{"compound": "CdZn3S3Se", "space_group": "Amm2", "method": "HSE06@PBE", "calculated E_g (direct) [eV]": 2.043}
{"compound": "Al2CuCoRu2Ti2", "space_group": "#115", "method": "DFT (LDA)", "remark": "without LO-TO splitting", "highest-frequency Γ mode without LO–TO splitting [cm^-1]": 377}
{"compound": "C8H10N2O6", "space_group": "P1", "system": "+2.4% uniaxial strain along [100]", "method": "r2SCAN+D3(BJ)", "total energy per atom referenced to zero strain [meV/atom]": 0.271, "stress along the uniaxial loading direction (positive for tension) [GPa]": 0.410}
{"compound": "HgCu2Sc3", "space_group": "#123", "method": "BEEF-vdW", "average DOS within approximately ±0.2 eV of the Fermi level [states/eV per atom]": 0.826}
{"compound": "AuCu3Pd", "space_group": "#8", "system": "12 GPa", "method": "DFT-PBEsol", "V/N [Å3/atom]": 12}
{"compound": "GaCo4", "space_group": "#87", "system": "(001) in-plane biaxial strain of -1.2%", "method": "hybrid DFT (HSE06)", "magnetic moment per atom [μB/atom]": 1.3}
{"compound": "rhombohedral Al4C3", "space_group": "R-3m", "system": "+1.12% shear strain between [0001] and [11-20]", "method": "SOGGA", "hole effective mass (harmonic mean over directions) [m0]": 0.730, "total energy per atom referenced to zero strain [meV/atom]": 0.464, "shearing stress [GPa]": 1.159}
{"compound": "Ga3Ag5", "space_group": "#12", "method": "PET-OMat-S (machine-learned potential)", "enthalpy of formation [eV per atom]": 0.0}
{"compound": "CuAg", "space_group": "#166", "system": "-0.75% axial strain in the [0001] direction", "method": "SCAN+rVV10", "V/N [Å3/atom]": 14}
{"compound": "NiPtHf2Si4", "space_group": "#6", "method": "revTPSS", "average DOS within approximately ±0.2 eV of the Fermi level [states/eV per atom]": 0.277}
{"compound": "ordered Cs0.5Rb0.25K0.25CdP", "space_group": "#12", "system": "(010) in-plane biaxial strain of +2%", "method": "PET-OMat-S (machine-learned potential)", "V/N [Å3/atom]": 33}
{"compound": "ScNaTe2", "space_group": "#166", "method": "DFT-PBEsol", "V/N [Å3/atom]": 28}
{"compound": "In7P5As2", "space_group": "#119", "method": "DFT (r2SCAN)", "effective mass of electrons [m0]": 0.05}
{"compound": "CoVGe2", "space_group": "#129", "system": "(001) in-plane biaxial strain of +0.5%", "method": "HISS", "calculated E_g [eV]": 0.0}
{"compound": "MgSr4S5", "space_group": "#139", "method": "DFT (r2SCAN)", "effective mass of electrons [m0]": 0.45}
{"compound": "MgNa2C2O6", "space_group": "#148", "method": "DFT (r2SCAN)", "remark": "doubtful", "hole effective mass (harmonic mean over directions) [m0]": 6.494}